Calculated properties

We ran HSE06 on Al_Si near the Si3N4/Al0.25Ga0.75N polar-face interfaces (2.6 Å inside a-Si3N4, from interface 1, the metal face (0001) of Al0.25Ga0.75N against Si3N4, at a 4-fold N-coordinated site) (remark: one site in one model; shallow levels aren't counted; the defect moves or rebonds away from this site; a charge that is stable in HSE06 wasn't tried in r2SCAN) and found that its equilibrium charge state with E_F = E_VBM of Al0.25Ga0.75N is 2 e and its stable charge q at the Al0.25Ga0.75N conduction-band edge Fermi level position is -1 e.